DFT results

Crystal; Symmetry; Method; Result
LiCoFeO4; Imma; r²SCAN+U; "effective hole mass parallel to b 1.6 mₑ; hole eff. mass (a direction) 3.4 mₑ"
Ho2ZnS4; Pnma; r2SCAN meta-GGA; "hole eff. mass (a direction) 0.59 mₑ; effective hole mass parallel to b 1.0 mₑ; hole mass parallel to the c-axis 1.1 mₑ"
LiFeWO4Cl; P21/m; r²SCAN+U; hole mass parallel to the c-axis 3.5 mₑ
Tl3MnSb2S6; P-1; r2SCAN meta-GGA; "hole mass mh at 17 degrees from [11−1] 0.46 mₑ; hole mass mh at 15 degrees from [101] 0.92 mₑ; hole mass mh at 25 degrees from [011] 2.9 mₑ"
K3GaSe3; C2/m; r²SCAN+rVV10; "effective hole mass parallel to b 1.4 mₑ; hole effective mass at 2° from the normal to the bc plane 2.8 mₑ; hole band mass in a direction inclined at 2° to [001] 6.7 mₑ"
Sr2GeS8O28; P21/c; r2SCAN meta-GGA; hole eff. mass (a direction) 4.3 mₑ
Ba2AuO2Br; R-3m; r²SCAN+rVV10; hole effective mass in the ab plane 5.3 mₑ
FrNaPbF6; P312; r2SCAN meta-GGA; "hole effective mass in the ab plane 6.9 mₑ; hole mass parallel to the c-axis 3.2 mₑ"
RbCaGeBr5; C2/c; r²SCAN+rVV10; "hole effective mass at 13° from the normal to the bc plane 0.54 mₑ; hole band mass in a direction inclined at 13° to [001] 3.8 mₑ; effective hole mass parallel to b 9.0 mₑ"
CdZn2Cl6; C2/c; r²SCAN+rVV10; "effective hole mass parallel to b 2.8 mₑ; hole band mass in a direction inclined at 14° to [001] 3.5 mₑ; hole effective mass at 14° from the normal to the bc plane 13 mₑ"
TlVCl6; R-3; r²SCAN+rVV10; "hole effective mass in the ab plane 3.4 mₑ; hole mass parallel to the c-axis 0.93 mₑ"
KSn2VF8; P-1; r²SCAN+U+rVV10; hole mass mh at 2 degrees from [110] 10 mₑ
Sr5Nb4O15; P-3c1; r2SCAN meta-GGA; "hole effective mass in the ab plane 4.8 mₑ; hole mass parallel to the c-axis 24 mₑ"
CaOBr2; Cm; r2SCAN meta-GGA; "effective hole mass parallel to b 0.80 mₑ; hole mass mh at 13 degrees from [101] 1.2 mₑ; hole mass mh at 14 degrees from [10−1] 12 mₑ"
K2ReI4Cl2; C2/m; r²SCAN+rVV10; "hole effective mass perpendicular to the bc plane 1.1 mₑ; hole mass parallel to the c-axis 2.5 mₑ; effective hole mass parallel to b 2.5 mₑ"
Na5LiCo2(CO3)2(PO4)2; P1; r²SCAN+U; effective hole mass along a direction 11 degrees from the crystallographic b axis 36 mₑ
sodium metaphosphate-I; -; r2SCAN meta-GGA; "hole eff. mass (a direction) 17 mₑ; effective hole mass parallel to b 18 mₑ"
AlSiSe3; P-31m; r²SCAN+rVV10; "hole effective mass in the ab plane 1.6 mₑ; hole mass parallel to the c-axis 0.76 mₑ"
Cu2NiF8; P21/c; r²SCAN+U; "effective hole mass parallel to b 2.0 mₑ; hole mass 13° off the a-axis 9.8 mₑ; hole effective mass at 13 degrees from the direction perpendicular to the ab plane 44 mₑ"
Na2LaYS4; P2/m; r2SCAN meta-GGA; "hole effective mass perpendicular to the bc plane 1.2 mₑ; hole mass parallel to the c-axis 2.0 mₑ; effective hole mass parallel to b 2.2 mₑ"
NaAgGa2Cl8; P-3; r²SCAN+rVV10; "hole effective mass in the ab plane 7.1 mₑ; hole mass parallel to the c-axis 5.4 mₑ"
Na3In3SnO8; R-3m; r2SCAN meta-GGA; hole effective mass in the ab plane 2.9 mₑ
Cs2LiAlCl6; P-3m1; r²SCAN+rVV10; "hole effective mass in the ab plane 2.5 mₑ; hole mass parallel to the c-axis 3.0 mₑ"
BiRhO3; Cmcm; r2SCAN meta-GGA; "hole eff. mass (a direction) 1.0 mₑ; effective hole mass parallel to b 1.6 mₑ; hole mass parallel to the c-axis 3.3 mₑ"
KTl2MgF5; Immm; r2SCAN meta-GGA; "hole mass parallel to the c-axis 3.0 mₑ; hole eff. mass (a direction) 3.8 mₑ; effective hole mass parallel to b 7.0 mₑ"
CaGd2B10O19; C2; r2SCAN meta-GGA; "hole mass mh at 21 degrees from [101] 13 mₑ; effective hole mass parallel to b 40 mₑ"
Cr2UTcO8; Cmmm; r²SCAN+U; "hole mass parallel to the c-axis 0.40 mₑ; effective hole mass parallel to b 0.41 mₑ"
BaSrS2; R-3m; r²SCAN+rVV10; "hole effective mass in the ab plane 0.93 mₑ; hole mass parallel to the c-axis 1.0 mₑ"
Ag(BF4)2; C2/m; r²SCAN+rVV10; effective hole mass parallel to b 42 mₑ
Rb2K3NaCl6; C2/m; r²SCAN+rVV10; "[101] hole mass 4.3 mₑ; effective hole mass parallel to b 4.6 mₑ; [10−1] hole mass 5.8 mₑ"
BaAcPuO6; P-31c; r2SCAN meta-GGA; "hole effective mass in the ab plane 3.8 mₑ; hole mass parallel to the c-axis 2.1 mₑ"
Cs2Li4BiSb; Pmm2; r²SCAN+rVV10; "hole eff. mass (a direction) 0.18 mₑ; effective hole mass parallel to b 0.70 mₑ; hole mass parallel to the c-axis 22 mₑ"